HSE06 (relaxed in HSE06) gives one H trapped in an O vacancy in amorphous SnO2 (averaged over sites) (remark: a learned potential made the glass; not checked against measurements) a reaction energy per H of filling the vacancy from H2 gas (negative if favourable) (charge 0 when empty and +1 when filled, Fermi level at the conduction band minimum) of -0.54 eV and a reaction energy per H of filling the vacancy from H2 gas (negative if favourable) (charge +2 when empty and +1 when filled, Fermi level at the conduction band minimum) of 0.23 eV.